DFT results

r2SCAN+rVV10 predicts that a surface Si atom (bonded to F and 3 Si, and to N of the adsorbate; 1.1 Å below the adsorbate-free surface's top heavy atom) beside intact adsorbed Sn(NMe2)4 on F-terminated Si(100)-(2×1) (one F per dimer atom) (coverage 0.85 per nm²) (remark: at best metastable, as a reacted form is lower) has a silicon–fluorine bond length of 1.76 Å, a minimum bond distance r_min(Si–Si) of 2.38 Å, a longest Si-Si bond distance of 2.54 Å and a Si–N(ads) bond length of 1.91 Å.

RPBE predicts that Si on Ge's site next to interstitial F in diamond-cubic Ge (space group Fd-3m) (at the measured lattice, charge +1, C1 symmetry) has a length of the Si–F bond at the defect center in a supercell of 64 lattice sites with single-k-point sampling of 1.713 Å.